{"formula": "monoclinic NpMgNa₂Se₄", "sg": "P2/m", "xc": "DFT (r2SCAN)", "distance to the convex hull [meV per atom]": 15}